Simulation summary

Formula  Symmetry  Theory  Result
MgAl3GeN5  Pmn21  r²SCAN  maximum thickness-extensional electromechanical coupling k_t² 6.0 %; d33,max 5.1 pC/N; highest longitudinal piezoelectric stress constant 1.34 C m⁻²; largest thin-film transverse piezoelectric coefficient e31,f 1.00 C m⁻²; maximum piezoelectric voltage constant g33 56.1 mV m/N; max. harvester FoM e31,f²/ε 11.6 GPa
TaFeO4  I4_1md, no. 109  r²SCAN+U, with HSE06's ε∞  maximum thickness-extensional electromechanical coupling k_t² 0.2 %; maximum piezoelectric voltage constant g33 4.5 mV m/N; max. harvester FoM e31,f²/ε 0.0 GPa; maximum thickness-shear mode (TSM) coupling k² 0.1 %
Ga2O3  Cmc21  r²SCAN  maximum thickness-extensional electromechanical coupling k_t² 2.3 %; d33,max 9.8 pC/N; highest longitudinal piezoelectric stress constant 0.40 C m⁻²; largest thin-film transverse piezoelectric coefficient e31,f 0.63 C m⁻²; maximum piezoelectric voltage constant g33 156.4 mV m/N; max. harvester FoM e31,f²/ε 7.1 GPa
SiO2  Cc, no. 9  r²SCAN  maximum thickness-extensional electromechanical coupling k_t² 0.9 %; highest longitudinal piezoelectric stress constant 0.13 C m⁻²; largest thin-film transverse piezoelectric coefficient e31,f 0.15 C m⁻²; max. harvester FoM e31,f²/ε 0.7 GPa; maximum thickness-shear mode (TSM) coupling k² 1.6 %
MoGa2O6  P4_2/mnm, no. 136  a symmetry test for piezoelectricity  maximum thickness-extensional electromechanical coupling k_t² 0.0 %; d33,max 0.0 pC/N; unsigned longitudinal piezoelectric modulus d in the c direction 0.0 pC/N; highest longitudinal piezoelectric stress constant 0.00 C m⁻²; largest thin-film transverse piezoelectric coefficient e31,f 0.00 C m⁻²; maximum piezoelectric voltage constant g33 0.0 mV m/N
TaO(AsO4)  C2  r²SCAN  maximum thickness-extensional electromechanical coupling k_t² 44.1 %; d33,max 34.9 pC/N; highest longitudinal piezoelectric stress constant 5.46 C m⁻²; largest thin-film transverse piezoelectric coefficient e31,f 2.74 C m⁻²; maximum piezoelectric voltage constant g33 86.6 mV m/N; max. harvester FoM e31,f²/ε 21.3 GPa
CsNbO2F2  Pc  r²SCAN  maximum thickness-extensional electromechanical coupling k_t² 47.4 %; d33,max 106.9 pC/N; highest longitudinal piezoelectric stress constant 3.65 C m⁻²; largest thin-film transverse piezoelectric coefficient e31,f 5.22 C m⁻²; maximum piezoelectric voltage constant g33 180.0 mV m/N; max. harvester FoM e31,f²/ε 63.0 GPa
Hf3GeO8  I-42m  r²SCAN  maximum thickness-extensional electromechanical coupling k_t² 8.9 %; d33,max 65.0 pC/N; highest longitudinal piezoelectric stress constant 2.35 C m⁻²; largest thin-film transverse piezoelectric coefficient e31,f 6.23 C m⁻²; maximum piezoelectric voltage constant g33 149.1 mV m/N; max. harvester FoM e31,f²/ε 105.3 GPa
Al13ScN14  P3, no. 143  r²SCAN  maximum thickness-extensional electromechanical coupling k_t² 8.6 %; d33,max 6.5 pC/N; highest longitudinal piezoelectric stress constant 1.69 C m⁻²; largest thin-film transverse piezoelectric coefficient e31,f 1.17 C m⁻²; maximum piezoelectric voltage constant g33 64.3 mV m/N; max. harvester FoM e31,f²/ε 14.4 GPa
V2Ca2O7  Ima2, no. 46  r²SCAN  maximum thickness-extensional electromechanical coupling k_t² 4.3 %; d33,max 13.0 pC/N; highest longitudinal piezoelectric stress constant 2.06 C m⁻²; largest thin-film transverse piezoelectric coefficient e31,f 2.53 C m⁻²; maximum piezoelectric voltage constant g33 37.2 mV m/N; max. harvester FoM e31,f²/ε 15.4 GPa
Ti3HfBa4O12  R3m, no. 160  r²SCAN  maximum thickness-extensional electromechanical coupling k_t² 11.5 %; d33,max 18.6 pC/N; highest longitudinal piezoelectric stress constant 2.95 C m⁻²; largest thin-film transverse piezoelectric coefficient e31,f 1.98 C m⁻²; maximum piezoelectric voltage constant g33 50.1 mV m/N; max. harvester FoM e31,f²/ε 10.0 GPa
TiBa3O5  Amm2, no. 38  r²SCAN  maximum thickness-extensional electromechanical coupling k_t² 17.0 %; d33,max 49.6 pC/N; highest longitudinal piezoelectric stress constant 4.39 C m⁻²; largest thin-film transverse piezoelectric coefficient e31,f 3.32 C m⁻²; maximum piezoelectric voltage constant g33 51.9 mV m/N; max. harvester FoM e31,f²/ε 11.5 GPa